First-principles data

DFT-PBE gives HfSiO4 (hafnium orthosilicate) (space group C2, no. 5) a ρ of 3.155 g/cm³, a mean nearest-neighbour (NN) spacing of 1.716 Å, a unit cell dimension a of 5.876 Å, a unit cell dimension b of 10.18 Å, a lattice constant c of 9.524 Å and a β angle of the conventional unit cell of 90.00 degrees. When HfSiO4 (tetragonal, I41/amd) is measured, the density is 7 g/cm³ (298 K).
DFT (LDA) predicts that B6N5As (space group R32, no. 155) (remark: doubtful: it includes the strain energy of another functional's geometry) has a formation enthalpy of -1.04 eV/atom.
DFT-PBE gives LaFeO3 (lanthanum orthoferrite) (space group R-3c, no. 167) (remark: doubtful: it includes the strain energy of another functional's geometry) a relative total energy (Pm-3m phase taken as zero) of -18.20 meV atom⁻¹.
DFT-PBEsol predicts that CuCdGaO3 (space group P3m1) (remark: doubtful: the average over energy may be far from the value at the Fermi level itself, and can even change the other way) has a D(E) averaged from about 0.2 eV below to about 0.2 eV above EF of 0.523 states/eV per atom.
DFT-PBEsol predicts that TiVO4 (space group P-421m, no. 113) ([110] axis strained uniaxially by +1%) has an atomic volume of 10.1 Å^3/atom.
rVV10 predicts that AlB2N2As (space group Cm, no. 8) (remark: without LO-TO splitting) has a highest-frequency Γ mode without LO–TO splitting of 1184 cm^-1.
DFT-PBE gives Ta3Ni2Si (space group Fd-3m) (at 7.5 GPa) (remark: doubtful: the average over energy may be far from the value at the Fermi level itself, and can even change the other way) a D(E) averaged from about 0.4 eV below to about 0.4 eV above EF of 0.828 states/eV per atom.
DFT-PBEsol predicts that Fe3NiP4 (space group Pm, no. 6) has a formation enthalpy of -0.70 eV/atom.